Simulation summary

1. TiN(111), with a full layer of F in the places of the next N, MoOCl4 adsorbed, 0.93 nm² cell, gas at 10 Pa: transition-state theory on optB88-vdW//r²SCAN+rVV10 (remark: not checked against measurements; includes a rearrangement of the surface) log10 of the equilibrium fractional coverage by the intact molecule, ignoring reactions (250 °C) -5.9
2. bare (110) face of tungsten, tricarbonyl(cycloheptatriene)molybdenum adsorbed on a full inhibitor layer of ethanol (bound by EtOH → C2H5O* + ½ H2; 6.7 per nm²), less one molecule per cell,, 10 Pa gas pressure, 1.48 nm² cell: transition-state theory on rev-vdW-DF2//r²SCAN+rVV10 (remark: not checked against measurements; it binds more strongly between the inhibitors; rates may be too high at low temperature; the reference layer relaxed to a lower form; with estimated vibrations) log10 of the equilibrium fractional coverage by the intact molecule, ignoring reactions (250 °C) -11.7
3. OH-terminated amorphous HfO₂ (6.7 OH nm⁻²), HfCl4 adsorbed on a full inhibitor layer of benzotriazole (bound by benzotriazole + OH* → C6H4N3* + H2O; 4.2 per nm²), less one molecule per cell,, 10 Pa gas pressure, 1.19 nm² cell: transition-state theory on ωB97M-V//r²SCAN+rVV10 (remark: not checked against measurements; it binds more strongly between the inhibitors; one patch of a glass that a learned potential made; rates may be too high at low temperature; with estimated vibrations) log10 of the equilibrium fractional coverage by the intact molecule, ignoring reactions (250 °C) -2.5
4. OH-terminated amorphous SiO₂ (4.1 OH nm⁻²), dicarbonyl(cyclopentadienyl)(ethyl)ruthenium adsorbed on a full inhibitor layer of bis(dimethylamino)dimethylsilane (bound by SiMe2(NMe2)2 + H* → SiC4H12N* + C2H7N; 2.1 per nm²), 10 Pa gas pressure, 1.45 nm² cell: transition-state theory on rev-vdW-DF2//r²SCAN+rVV10 (remark: not checked against measurements; one patch of a glass that a learned potential made; the slab has a lower form; with estimated vibrations) log10 of the equilibrium fractional coverage by the intact molecule, ignoring reactions (250 °C) -7.9